First-principles data

| Crystal | Space group | System | Functional | Remark | Result |
|---|---|---|---|---|---|
| YMo4Cu3O12 | Im-3 | - | r2SCAN | - | density of states within about 0.4 eV of the Fermi energy 0.514 states/eV per atom |
| Sc2AsSb | P6_3/mmc | - | r2SCAN | - | lattice parameter a 3.996 Å; lattice constant c 13.31 Å |
| In3Ga5P2Sb6 | Pmm2 | S_P defect (next to 2 Ga and 2 In), 1 in 4 | HSE06 | - | computed E_gap (HOMO-LUMO) 0.000 eV |
| SrH2PbO2Br2 | Cm | (010) slab, 8.1 Å film | HSE06 | - | CBM depth below vacuum 2.07 eV |
| Ti6Rh7Al16 | Fm-3m | neutral Vac_Al defect (9-fold site), 29-atom cell, from the pure elements | HSE06 | doubtful: it includes the strain energy of another functional's geometry | E_f 2.98 eV |
| BaSrMnO4 | I4mm | Y substituting for Sr, 1 in 4 | PBEsol+DMFT | - | highest long-lived on-site d-electron moment in the paramagnetic (PM) phase 3.322 μ_B; maximum instantaneous local moment of a d shell 3.501 μ_B |
| Ba2HfSe4 | I4/mmm | (100) slab, 12.8 Å film | HSE06 | - | computed direct gap E_g,dir 1.656 eV |
| CaScBi2 | R-3m | - | PBEsol | - | single-crystal elastic constant C44 33.10 GPa |
| Ba2N6BrCl | Pm | - | HSE06 | - | optical transition energy (median) 9.224 eV; energy relative to the composition-weighted average of BaN3Cl and BaN3Br in their P21/m forms 3.839 meV per atom |
| Li5CuO4 | C2/m | neutral Li vacancy (site 2 of 3), 40-atom cell | r2SCAN+rVV10 | - | total spin magnetic moment of the cell 1 μ_B; largest local spin magnetic moment μ_spin 0.191 μ_B |
| BaOsCoO6 | P312 | (11-20) slab, 5.1 Å film | HSE06 | - | CBM depth below vacuum 5.10 eV |
| Pb4Sn3S4Se3 | Cm | neutral Vac_Se defect (site 2 of 3), 42-atom cell, from the pure elements | PBEsol | - | E_f 2.19 eV |
| MgCd4SeTe4 | Cm | - | r2SCAN | - | volume 33.6 Å^3/atom |
| ilmenite-type ZnTiO3 | - | Re_Ti defect, 1 in 8 | PBEsol | doubtful: differences from other cells or methods may come from unequal k-meshes, smearings or other settings | largest local spin magnetic moment μ_spin 1.389 μ_B |
| Y5GaAl4 | P4/mmm | (110) slab, 10.1 Å film | HISS | - | computed energy gap 0.00 eV |
| In4Al4As3Sb5 | Fmm2 | neutral Vac_Al defect (next to 2 As and 2 Sb), 32-atom cell, from the pure elements | r2SCAN | - | E_f 3.13 eV |